- monoclinic ZrO₂ in P2₁/c, vacancy–titanium complex (V_{O}–Ti_{Zr}), charge 0, spin 1, on the O site with 3 Zr at a mean 2.09 Å, about C1 symmetry, nucleus: O with 2 Zr at 2.03 to 2.09 Å and 1 Ti at 2.04 Å, 2.04 Å from the atom with the most spin: HSE06 isotropic ¹⁷O hyperfine coupling a 2.66 MHz, axial ¹⁷O hyperfine coupling b (A∥ = a + 2b) -1.54 MHz, quadrupole coupling eQVzz/h of ¹⁷O 1.15 MHz, field-gradient asymmetry η 0.86, net spin on the atom (in its Voronoi cell) 0.031 electrons, net s spin on the atom (in its PAW sphere) -0.001 electrons
- 4H-SiC, phosphorus–arsenic complex (P_{C}–As_{Si}), on the hexagonal site of C and the quasi-cubic site of Si, magnetic moment 0 μB at charge +2 and 1 μB at charge +1, metastable configuration at charge +2: HISS + one-dimensional multiphonon theory with HSE06 coupling (remark: the same atoms are lower as another defect; one charge is never the lowest (negative U); the pair isn't bound at some charges; from an extrapolated curve; near or past the s-wave limit, so it only shows fast capture; such values missed their lab check badly, and real capture can be far faster) direct multiphonon capture cross-section at 300 K (electron capture at charge +2) 4.7e-13 cm²
- β-Si₃N₄(0001) with NH₂ and NH coverages of 6.0 and 6.0 nm⁻², band of the scissor of NH2 bonded to Si (mixed with the scissor of NH2 bonded to Hf; one mode per cell) at the reacting site before the step N-Hf(NH2)(NMe2)2* + NH3 → N-Hf(NH2)2(NMe2)* + HNMe2 (earlier: Hf(NMe2)4 binds at N-H and loses NMe2 as HNMe2, then NH3 replaces the grafted group's NMe2 with NH2, releasing HNMe2), simulation cell of 1.5 nm²: rev-vdW-DF2 (remark: not checked against measurements) infrared intensity (per cell, field normal to the surface) 1.0 km/mol
- clean NiAl(110) surface, ordered monolayer of the thiol C12H26S (R-SH → RS* + ½ H2, R = dodecyl), molecular coverage 3.46 nm⁻², 2 per periodic cell: BEEF-vdW on rev-vdW-DF2 geometries (remark: this kind of calculation missed its lab check; such changes were mostly too negative) change in work function on coating -0.99 eV
- clean InSb (110), reaction Zn(C2H5)2(g) → ZnC2H5* + C2H5* (dissociative adsorption; ZnC2H5 goes to the Sb atom and C2H5 to the In atom) at two bonded surface atoms (bare In and bare Sb), surface supercell of 1.80 nm²: transition-state theory on HSE06-D3(BJ)//r2SCAN+rVV10 (remark: r2SCAN+rVV10 missed its lab check on barriers) log10 of the rate constant of crossing the barrier in s⁻¹ (from the adsorbed state, 300 °C) 7.6, log10 of the rate constant of crossing the barrier in s⁻¹ (from the adsorbed state, 400 °C) 8.3, log10 of the rate constant of crossing the barrier in s⁻¹ (from the adsorbed state, 500 °C) 8.8
- a-GaZnO (Ga:Zn = 5:1), Ga atom (neighbours O at 1.84, 1.86, 1.86 and 1.86 Å; nearest metal Ga at 2.75 Å; 4.21 Å from the defect) at an O vacancy with one H 2.3 Å away (charge 0; as H on metal; the missing O was bonded to 3 Ga; the metals nearest to the vacant site are Ga at 1.6 Å, Ga at 1.7 Å, Ga at 1.9 Å, Zn at 3.2 Å and Ga at 3.3 Å): HSE06 on r2SCAN geometries (remark: a learned potential made the glass; this form is never the stable one in HSE06) net s spin on the atom (in its PAW sphere) 0.003 electrons, net p spin on the atom (in its PAW sphere) 0.003 electrons, net d spin on the atom (in its PAW sphere) 0.000 electrons
- HF attack on a TaO(OH)₂-OTaO(OH)₂ cluster representing Ta₂O₅ with Ta–O bond rupture in aqueous medium, 2 added explicit waters, c(etchant) = 1 mol/L, via initial addition of the new group to the metal: PBE0-D3(BJ)/SMD//B3LYP-D4 (remark: this method missed its lab check; in ωB97M-V/SMD it lies below a neighboring minimum, so is no barrier from that side; includes the metal's uptake of water; the metal may hold too few waters; forms with a further bridge, which can be much lower, were left out) Gibbs energy of the first transition state relative to the separated reactants (Ta-F forms and H transfer, 25 °C) -25.4 kJ/mol
- V_Ga near the HfO₂/(0001)-oriented GaN interface, 0.9 Å into the GaN from interface 1, the Ga face, (0001), of GaN against HfO2, at a site bonded to 3 N + 1 O, Fermi level at the VBM of GaN, against α-Ga: HSE06 (remark: one site in one model; the defect moves or rebonds away from this site; includes a wider rearrangement of the stack; a hybrid's energy for a metal is a doubtful reference; not checked against measurements) formation energy (charge +2) 2.48 eV